Se2TbTl [R-3m, no. 166] was studied in PBEsol (remark: doubtful), where its average DOS within approximately ±0.2 eV of the Fermi level equals 1.496 states/eV per atom. A (001) slab of rock-salt plutonium antimonide (12.3 Å thick layer) was studied in r2SCAN, where its average DOS within approximately ±0.2 eV of the Fermi level equals 1.390 states/eV per atom, its spin polarisation near the Fermi level equals 96.80 % and its largest local spin magnetic moment μ_spin equals 5.115 μB. Within PBEsol+SOC, a (001) slab of NaNdO2 [I41/amd, no. 141] (5.3 Å thick layer) is found to have a net spin moment of 0.74 μB/atom. Within HISS, AlGa5Sn [P4/mmm, no. 123] is found to have an average DOS within approximately ±0.4 eV of the Fermi level of 0.318 states/eV per atom. The neutral point defect H_i in InY2Zn [Fm-3m, no. 225] (32 atoms per supercell, pure elements as reference) was studied in HSE06 (remark: doubtful: it includes the strain energy of another functional's geometry), where its formation energy E_f equals -0.01 eV. Within SOGGA, a (11-20) slab of Br6CdCsY [P312, no. 149] (7.2 Å thick layer) is found to have an ionization energy of 6.63 eV. Within PBEsol, ordered Cd0.6Zn0.4Se0.4Te0.6 [Imm2, no. 44] is found to have a bulk modulus of 49 GPa. The (0001) surface of Ni3AuBi8 [R-3] (11.2 Å film) was studied in r2SCAN (remark: doubtful: the cells may differ in a second way, such as a distortion that only some of them made, so their differences needn't come from the stated change), where its specific surface energy equals 0.80 J/m². Within HSE06, the (100) surface of Ag5Cu3 [I4mm] (5.9 Å film) (remark: doubtful) is found to have an average DOS within approximately ±0.2 eV of the Fermi level of 0.298 states/eV per atom. The (10-10) surface of Cu2FeAlO4 [P-3m1] (4.9 Å film) was studied in r2SCAN, where its electron affinity (EA) equals 4.52 eV. Within AM05, the point defect Cd_Al in AlPd2Y [P63/mmc, no. 194] (sublattice concentration 1/8) is found to have an average DOS within approximately ±0.4 eV of the Fermi level of 0.544 states/eV per atom. A (100)-oriented slab of Co2PtRh (approx. thickness 7 Å, Al instead of the outermost Co) was studied in HISS, where its net spin moment equals 0.77 μB/atom. FeCo2 [P-3m1] was studied in HSE06 (remark: doubtful: the run may have ended in a false, metastable or unconverged electronic or spin state), where its average DOS within approximately ±0.4 eV of the Fermi level equals 0.356 states/eV per atom and its spin polarisation near the Fermi level equals -38.89 %. CaGaScZn [F-43m, no. 216] was studied in r2SCAN, where its average DOS within approximately ±0.2 eV of the Fermi level equals 0.463 states/eV per atom and its mean carrier speed at the Fermi energy equals 4.902 10⁵ m/s. KLa2MnO5 [Immm, no. 71] was studied in r2SCAN, where its average DOS within approximately ±0.4 eV of the Fermi level equals 0.171 states/eV per atom, its spin polarisation near the Fermi level equals 100 % and its largest local spin magnetic moment μ_spin equals 3.541 μB. Within r²SCAN+D3(BJ), a nanosheet of aluminium thiophosphate (AlPS4) [C2/m, no. 12] (1-layer-thick film) is found to have a m_h* (harmonic average over directions) of 1.190 m₀.